Simulation summary

CH3C(CH)NC adsorbed on Ni(111)
functional: rev-vdW-DF2
nearest surface Ni distance from adsorbate C: 1.82 Å
nearest surface Ni distance from adsorbate H: 1.80 Å
longest intra-adsorbate C-N bond length: 1.36 Å
length of the longest C-C bond within the adsorbed species: 1.49 Å
longest intra-adsorbate C-H bond length: 1.15 Å

elementary step CH₃OH* + * → CH₃* + OH* on Ru(10-11)
functional: rev-vdW-DF2
remark: not checked against measurements
energy of reaction with all species adsorbed separately: -1.35 eV

clean (110) surface of tungsten, reaction C6H18NSi2* + H2O → SiMe3(NHSiMe3) + OH* at a full inhibitor layer of hexamethyldisilazane (bound by SiMe3(NHSiMe3) → Si2C6H18N* + ½ H2; 2.0 per nm²), supercell area 1.48 nm², p_gas = 10 Pa
functional: transition-state theory on r2SCAN+rVV10
remark: this method missed its lab check on layers' densities and losses; some of the layer's molecules broke further as it was packed
Arrhenius activation energy for product desorption into the gas phase at 250 °C: 0.86 eV
log₁₀ of the Arrhenius prefactor for desorption of the gaseous reaction product, in s⁻¹, at 250 °C: 18.7
log10[k_des(product) (s⁻¹)] at 250 °C: 10.5

clean (111) surface of copper, reaction HfCp2Cl2 → Hf(C5H5)2Cl* + Cl* (HfCp2Cl2 = dichlorobis(cyclopentadienyl)hafnium), 0.88 nm² periodic slab model
functional: optB88-vdW//r2SCAN+rVV10
remark: r2SCAN+rVV10 missed its lab check on barriers
activation energy E_a referenced to the adsorbed state: 0.60 eV
ΔE_TS (vs. separated reactants): -0.33 eV

[Cr(NH₃)(H₂O)₅]³⁺(aq), octahedral, spin multiplicity 4
functional: ωB97M-V/SMD//B3LYP-D4 with 12 explicit outer waters
net IAO charge on the outer-sphere waters: 0.88 e

gas-phase dissociative ionization e⁻ + AlMe2(SiH3) → AlMe(SiH3) + CH3⁺ + 2 e⁻
functional: B2GP-PLYP-D3(BJ)//ωB97X-D3(BJ)
remark: not checked against measurements
thermochemical threshold at 0 K: 13.13 eV

clean TiSi₂(001) with the C54 structure, reaction Mo(NtBu)2(NMe2)2 → Mo(NtBu)(NMe2)2* + NtBu* (Mo(NtBu)2(NMe2)2 = bis(tert-butylimido)bis(dimethylamido)molybdenum), 1.57 nm² periodic slab model
functional: r2SCAN+rVV10
remark: this method missed its lab check on barriers; a lower path may exist; includes a rearrangement of the surface; other bonds change too; the adsorbed molecule has a nearly broken bond; the slab has a lower form
activation energy E_a referenced to the adsorbed state: 0.32 eV

Al(CH3CH(CH3)O)(N(CH3)2) adsorbed on Al-terminated γ-TiAl(110)
functional: rev-vdW-DF2
C–O bond length in the adsorbate: 1.45 Å
Al–N bond length in the adsorbate: 1.94 Å
C–N bond length in the adsorbate: 1.48 Å